Computed values

[r²SCAN+D4] LuCl2 (P6_3/mmc): density = 5.59 g/cm³, energy above competing phases = 78 meV/atom
[DFT (r2SCAN)] Dy2O3 (Ia-3): density = 8.33 g/cm³, energy above competing phases = -614 meV/atom; vs experiment: density = 8120 kg/m³, or 8.12 g/cm³ (cubic)
[DFT (PBEsol)] ScHfOs2 (Fm-3m): density = 15.32 g/cm³, energy above competing phases = 8 meV/atom, states at Fermi level = 0.63 per eV per atom
[DFT (r2SCAN)] CdZn3In4Ge4N12 (P1): density = 6.54 g/cm³, cohesive energy = 3.84 eV/atom
[r²SCAN+rVV10] lithium indium sulfide (R-3m): density = 4.16 g/cm³, energy above competing phases = 12 meV/atom, cohesive energy = 3.72 eV/atom; vs experiment: LiInS2 (orthorhombic, Pna21): density = 3.54 g/cm³
[DFT (r2SCAN)] NaMgBi (P-62m): density = 5.14 g/cm³, energy above competing phases = 79 meV/atom, cohesive energy = 2.15 eV/atom, states at Fermi level = 0.04 per eV per atom
[DFT (r2SCAN)] Rb6Al3H4F11 (Pmm2): density = 2.90 g/cm³, energy above competing phases = 20 meV/atom, cohesive energy = 4.08 eV/atom
[r²SCAN+rVV10] Pt9Ge2As6 (Fm-3m): density = 11.77 g/cm³, cohesive energy = 5.08 eV/atom, states at Fermi level = 0.51 per eV per atom
[DFT (r2SCAN)] silver tantalate (R-3c): density = 9.23 g/cm³, energy above competing phases = -1 meV/atom, cohesive energy = 6.10 eV/atom; vs experiment: AgTaO3 (perovskite type): density = 9.244 g/cm³ (X-ray cell volume)
[r²SCAN+rVV10] Hg3BeSe4 (I-42m): density = 7.59 g/cm³, energy above competing phases = 38 meV/atom, cohesive energy = 2.50 eV/atom
[r²SCAN+rVV10] ThHfO4 (C2/c): density = 9.78 g/cm³, cohesive energy = 8.07 eV/atom
[DFT (r2SCAN)] ZrPdAu2 (Pmmn): density = 14.05 g/cm³, energy above competing phases = -17 meV/atom, cohesive energy = 4.82 eV/atom, states at Fermi level = 0.44 per eV per atom
[DFT (r2SCAN)] 4H-zinc(II) sulfide (P6_3mc): density = 4.13 g/cm³, energy above competing phases = -598 meV/atom, cohesive energy = 3.19 eV/atom; vs experiment: ZnS (phase not stated): density = 4.075 g/cm³; ZnS (zincblende, F-43m): cohesive energy = 3.11 eV per atom
[r²SCAN+rVV10] W3SbSe5 (Cm): density = 9.28 g/cm³, energy above competing phases = 128 meV/atom, cohesive energy = 4.99 eV/atom, states at Fermi level = 0.11 per eV per atom
[DFT (r2SCAN)] GdY2Sc2ZrO12 (Cm): density = 5.40 g/cm³, energy above competing phases = 108 meV/atom, cohesive energy = 6.52 eV/atom
[optB86b-vdW] Ga3SbO6F2 (Cmmm): density = 5.98 g/cm³, energy above competing phases = 1 meV/atom
[DFT (r2SCAN)] Fe2CoSn (Cmcm): density = 8.52 g/cm³, energy above competing phases = 191 meV/atom, cohesive energy = 4.25 eV/atom, states at Fermi level = 0.44 per eV per atom
[DFT (LDA)] Ni4Ga3Ge4 (R-3m): density = 7.94 g/cm³, energy above competing phases = 15 meV/atom, states at Fermi level = 0.35 per eV per atom
[r²SCAN+U] MnTi6SnO16 (Cmm2): density = 4.72 g/cm³, energy above competing phases = 27 meV/atom
[DFT (r2SCAN)] Li2CuAl (F-43m): density = 3.19 g/cm³, energy above competing phases = 8 meV/atom, cohesive energy = 2.83 eV/atom, states at Fermi level = 0.31 per eV per atom
[DFT (r2SCAN)] CsLiMnAs2 (I-4m2): density = 4.33 g/cm³, cohesive energy = 2.81 eV/atom, states at Fermi level = 0.378 per eV per atom
[r²SCAN+rVV10] MnSn3O8 (Pmmm): density = 6.60 g/cm³, energy above competing phases = 49 meV/atom, cohesive energy = 4.99 eV/atom
[r²SCAN+rVV10] NiIrPt3Cu9Ga2 (Pm): density = 12.81 g/cm³, energy above competing phases = 75 meV/atom, cohesive energy = 4.81 eV/atom, states at Fermi level = 0.35 per eV per atom
[DFT (r2SCAN)] Mg3Cd2S5 (I-4m2): density = 3.21 g/cm³, energy above competing phases = 20 meV/atom, cohesive energy = 3.51 eV/atom